Computed values

monoclinic CuMgSi2O6 (space group #15); r2SCAN+U; electrons per atom (filled shells, Cu 3d): 9.2; band centre from the valence band top (filled shells, Cu 3d): -3.37 eV; electrons per atom (filled shells, Si 3p): 0.9; band centre from the valence band top (filled shells, Si 3p): -5.17 eV; electrons per atom (filled shells, O 2p): 5.2; band centre from the valence band top (filled shells, O 2p): -3.42 eV
La3RhCu (space group P21/c); r2SCAN; electrons per atom (filled shells, La 5d): 2.2; band centre from the Fermi level (filled shells, La 5d): -1.69 eV; electrons per atom (filled shells, La 4f): 0.2; band centre from the Fermi level (filled shells, La 4f): -1.76 eV; electrons per atom (filled shells, Rh 4d): 8.3; band centre from the Fermi level (filled shells, Rh 4d): -2.66 eV
monoclinic Rb3PuF7 (space group #8); r2SCAN+U; electrons per atom (filled shells, F 2p): 5.6; band centre from the valence band top (filled shells, F 2p): -2.27 eV
Zr2Ir2Au (space group P4/mbm); r2SCAN; electrons per atom (filled shells, Zr 4d): 3.0; band centre from the Fermi level (filled shells, Zr 4d): -3.00 eV; electrons per atom (filled shells, Ir 5d): 8.0; band centre from the Fermi level (filled shells, Ir 5d): -3.00 eV; electrons per atom (filled shells, Au 5d): 9.6; band centre from the Fermi level (filled shells, Au 5d): -4.57 eV
tetragonal W2Ru5SiB2 (space group #127); r2SCAN; electrons per atom (filled shells, W 5d): 4.7; band centre from the Fermi level (filled shells, W 5d): -3.40 eV; electrons per atom (filled shells, Ru 4d): 7.3; band centre from the Fermi level (filled shells, Ru 4d): -3.70 eV; electrons per atom (filled shells, Si 3p): 2.6; band centre from the Fermi level (filled shells, Si 3p): -5.09 eV
Rh5CuIn6 (space group P2/m); r2SCAN; electrons per atom (filled shells, In 5p): 2.1; band centre from the Fermi level (filled shells, In 5p): -4.18 eV
La11Mg9Co4 (space group Cmmm); r2SCAN; electrons per atom (filled shells, La 5d): 2.7; band centre from the Fermi level (filled shells, La 5d): -1.37 eV; electrons per atom (filled shells, La 4f): 0.1; band centre from the Fermi level (filled shells, La 4f): -0.96 eV; electrons per atom (filled shells, Co 3d): 7.8; band centre from the Fermi level (filled shells, Co 3d): -2.03 eV
tetragonal MgAg2Al (space group #123); r2SCAN; electrons per atom (filled shells, Ag 4d): 9.8; band centre from the Fermi level (filled shells, Ag 4d): -5.93 eV; electrons per atom (filled shells, Al 3p): 2.9; band centre from the Fermi level (filled shells, Al 3p): -3.62 eV
Ba6Au3Sn (space group P21/m); r2SCAN; electrons per atom (filled shells, Ba 5p): 6.0; band centre from the Fermi level (filled shells, Ba 5p): -14.41 eV; electrons per atom (filled shells, Au 5d): 9.9; band centre from the Fermi level (filled shells, Au 5d): -4.75 eV; electrons per atom (filled shells, Sn 5s): 1.8; band centre from the Fermi level (filled shells, Sn 5s): -6.42 eV
monoclinic Ti4GaSn (space group #12); r2SCAN; electrons per atom (filled shells, Ti 3d): 2.9; band centre from the Fermi level (filled shells, Ti 3d): -1.26 eV; electrons per atom (filled shells, Ga 4s): 1.2; band centre from the Fermi level (filled shells, Ga 4s): -6.74 eV; electrons per atom (filled shells, Ga 4p): 2.6; band centre from the Fermi level (filled shells, Ga 4p): -2.68 eV
orthorhombic In3Ga (space group #63); r2SCAN; electrons per atom (filled shells, In 5s): 1.3; band centre from the Fermi level (filled shells, In 5s): -4.50 eV; electrons per atom (filled shells, In 5p): 1.7; band centre from the Fermi level (filled shells, In 5p): -3.76 eV; electrons per atom (filled shells, Ga 4s): 1.3; band centre from the Fermi level (filled shells, Ga 4s): -5.43 eV
cubic NiAlCr4S8 (space group #216); r2SCAN; electrons per atom (filled shells, Ni 3d): 8.7; band centre from the valence band top (filled shells, Ni 3d): -1.51 eV; electrons per atom (filled shells, Al 3p): 1.6; electrons per atom (filled shells, Cr 3d): 4.7; band centre from the valence band top (filled shells, Cr 3d): -2.58 eV; electrons per atom (filled shells, S 3p): 4.7